CuGeP2 (space group I-42d)
functional: r2SCAN
density of states within about 0.2 eV of the Fermi level: 0.491 states/eV per atom

Cu3SrGe4O12 (space group Im-3), under biaxial strain of +2% in the (001) plane
functional: LDA
computed band gap: 0.0 eV